Calculated properties

Q: What does DFT-PBEsol give for KNaZn2Bi2 in P4mm, #99?
A: The computed band gap is 0.00 eV.